Simulation summary

- a-ZrO₂/a-SiO₂ interface with a nearby oxygen vacancy, 1.4 Å deep in the a-SiO₂ layer measured from interface 2, bonded to 2 Si and 1 Zr: HISS (remark: one site in one model; not converged with the cell's size; the same calculation in HSE06 missed its lab check) (0/-1) charge transition level above the a-ZrO₂ VBM 5.78 eV